At the HSE06 level, a neutral vacancy on the germanium sublattice (site 2 of 3) in tetragonal Ba2MgAl3Ge4 (space group P-4m2) (supercell size: 30 atoms, reference: pure elements) (remark: doubtful: it includes the strain energy of another functional's geometry) shows a defect formation energy of 0.64 eV.

According to r2SCAN, a neutral vacancy on the rhodium sublattice in tetragonal ScRhAu2 (space group P4/mmm) (supercell size: 32 atoms, reference: pure elements) has a defect formation energy of 1.81 eV.

At the PET-OMat-S (machine-learned potential) level, a neutral gold-on-aluminum antisite defect (8-fold site) in triclinic La3Au8Al3 (space group P-1) (supercell size: 28 atoms, reference: pure elements) shows a defect formation energy of 0.84 eV.

According to PBEsol, a neutral molybdenum-on-titanium antisite defect in orthorhombic TiMoPd6 (space group Pmm2) (supercell size: 32 atoms, reference: pure elements) has a defect formation energy of 2.21 eV.